First-principles data

crystal & case & functional & remark & molecular adsorption energy (negative if bound) [eV] \\
\hline
chlorinated monoclinic HfO2(-111), with 2.3 terminal Cl and 6.9 bridging Cl per nm² & tricarbonyl(trimethylenemethane)ruthenium adsorbed, 1.31 nm² cell & r2SCAN+rVV10 & not checked against measurements; includes the strain of a crowded layer & -0.51 \\
pristine Cu(100) & bis(ethylcyclopentadienyl)ruthenium adsorbed on a full inhibitor layer of aniline (bound by aniline → C6H6N* + ½ H2; 3.9 per nm²), less one molecule per cell,, 1.01 nm² supercell & r2SCAN+rVV10 & not checked against measurements; crowded by its periodic images & -0.95 \\
bare W(110) & tris(cyclopentadienyl)lanthanum adsorbed on a full inhibitor layer of (dimethylamino)trimethylsilane (bound by SiMe3(NMe2) → SiC5H14N* + ½ H2; 2.0 per nm²), less one molecule per cell,, 1.48 nm² cell & optB88-vdW//r2SCAN+rVV10 & not checked against measurements & -2.23 \\
a-SiO2 slab with 4.1 surface OH per nm² & MoCl5 adsorbed on a full inhibitor layer of benzoic acid (bound by PhCOOH + OH* → C7H5O2* + H2O; 3.4 per nm²), 1.45 nm² supercell & r2SCAN+rVV10 & not checked against measurements; one patch of a glass that a learned potential made; the slab has a lower form & -0.72 \\